## Co1 N1 Zn3 in P4/mmm
r2SCAN results
lattice constant a: 4.144 Å
lattice constant c: 3.628 Å
density: 7.173 g/cm³
mean distance to the nearest neighbour: 2.105 Å
shortest distance from Co to its first shell of neighbours: 1.814 Å
longest distance from Co to its first shell of neighbours: 1.814 Å

## Rh5 Zn1 in P4/mmm, under biaxial strain of +2.4% in the (001) plane
r2SCAN results
lattice constant a: 2.770 Å
lattice constant c: 10.86 Å
density: 11.56 g/cm³
mean distance to the nearest neighbour: 2.655 Å
shortest distance from Rh to its first shell of neighbours: 2.629 Å
longest distance from Rh to its first shell of neighbours: 2.770 Å

## Au3Ag2 in I4/mmm
r2SCAN results
lattice constant a: 2.880 Å
lattice constant c: 20.97 Å
density: 15.40 g/cm³
mean distance to the nearest neighbour: 2.880 Å

## F6 Ge1 Li1 Rb1 in P312
r2SCAN results
lattice constant a: 5.132 Å
lattice constant c: 6.080 Å
density: 3.341 g/cm³
mean distance to the nearest neighbour: 1.940 Å
shortest distance from Li to its first shell of neighbours: 2.030 Å
longest distance from Li to its first shell of neighbours: 2.030 Å

## YAuO2 in R-3m
r2SCAN results
lattice constant a: 3.555 Å
lattice constant c: 18.11 Å
density: 7.992 g/cm³
mean distance to the nearest neighbour: 2.087 Å

## Al1 B2 N3 in Cmc2_1, under biaxial strain of +2% in the (001) plane
r2SCAN results
lattice constant a: 2.778 Å
lattice constant b: 14.90 Å
lattice constant c: 4.314 Å
density: 3.371 g/cm³
mean distance to the nearest neighbour: 1.624 Å
shortest distance from B to its first shell of neighbours: 1.573 Å

## Ag4 Te4 Ti1 in I-42m, under biaxial strain of -4.5% in the (110) plane
r2SCAN results
lattice constant a: 6.458 Å
lattice constant c: 12.14 Å
density: 6.517 g/cm³
mean distance to the nearest neighbour: 2.688 Å
shortest distance from Te to its first shell of neighbours: 2.633 Å
longest distance from Te to its first shell of neighbours: 2.838 Å

## CaMgPt2Al in I-4m2
r2SCAN results
lattice constant a: 4.113 Å
lattice constant c: 11.51 Å
density: 8.217 g/cm³
mean distance to the nearest neighbour: 2.700 Å

## hafnon (HfSiO4)
r2SCAN results
lattice constant a: 6.582 Å
lattice constant c: 5.972 Å
density: 6.947 g/cm³
mean distance to the nearest neighbour: 1.705 Å
shortest distance from O to its first shell of neighbours: 1.623 Å
longest distance from O to its first shell of neighbours: 1.623 Å
observed: a = 6.573, c = 5.964 Å (hafnon), density 7 g/cm³ (tetragonal, 298 K)

## Mg2 Sc1 Sn1 in P4/mmm, under biaxial strain of -1.2% in the (001) plane
r2SCAN results
lattice constant a: 4.304 Å
lattice constant c: 4.596 Å
density: 4.140 g/cm³
mean distance to the nearest neighbour: 3.043 Å
shortest distance from Sc to its first shell of neighbours: 3.043 Å
longest distance from Sc to its first shell of neighbours: 3.148 Å

## ScTiCu in P4/nmm
r2SCAN results
lattice constant a: 3.085 Å
lattice constant c: 10.94 Å
density: 4.987 g/cm³
mean distance to the nearest neighbour: 2.704 Å

## zinc-blende SiGe, pressure: 3 GPa
r2SCAN results
lattice constant a: 5.483 Å
density: 4.058 g/cm³
mean distance to the nearest neighbour: 2.374 Å
shortest distance from Ge to its first shell of neighbours: 2.374 Å
longest distance from Ge to its first shell of neighbours: 2.374 Å
change in volume: -3.232 %

## Br2 Nb1 O1 in C2
r2SCAN+D3(BJ) results
lattice constant a: 14.00 Å
lattice constant b: 3.879 Å
lattice constant c: 7.016 Å
density: 4.859 g/cm³
mean distance to the nearest neighbour: 2.222 Å
β of the conventional cell: 105.4 °

## Cu1 H2 K1 in C2/m, uniaxially strained by +3% along [001]
PBEsol results
lattice constant a: 11.10 Å
lattice constant b: 4.615 Å
lattice constant c: 5.775 Å
density: 2.744 g/cm³
mean distance to the nearest neighbour: 2.001 Å
shortest distance from H to its first shell of neighbours: 1.697 Å

## Mg2HgZn2O5 in R3m
r2SCAN results
lattice constant a: 3.266 Å
lattice constant c: 41.42 Å
density: 5.990 g/cm³
mean distance to the nearest neighbour: 1.983 Å
shortest distance from O to its first shell of neighbours: 1.928 Å
longest distance from O to its first shell of neighbours: 2.233 Å

## Ga2 Mg1 Se2 Te2 in C2, under biaxial strain of -1% in the (100) plane
r2SCAN results
lattice constant a: 8.378 Å
lattice constant b: 11.11 Å
lattice constant c: 5.883 Å
density: 4.750 g/cm³
mean distance to the nearest neighbour: 2.508 Å
shortest distance from Mg to its first shell of neighbours: 2.602 Å